Calculated properties

r2SCAN run on trigonal Cr2Mo2N3 (space group #164) finished: bulk modulus = 289 GPa